Computed values

| Crystal | Space group | Method | Result |
|---|---|---|---|
| monoclinic hafnium zirconium carbide HfZr<sub>2</sub>C<sub>2</sub> | C2/m, #12 | DFT-LDA | mean density of states in a window of roughly ±0.4 eV centred on E<sub>F</sub> 0.460 states/eV per atom |
| MnCo3B2 | Fmm2 | r2SCAN meta-GGA | mean density of states in a window of roughly ±0.4 eV centred on E<sub>F</sub> 0.553 states/eV per atom; spin polarisation in the vicinity of the Fermi level -21.26 %; largest local magnetic moment (spin contribution) 2.917 Bohr magnetons |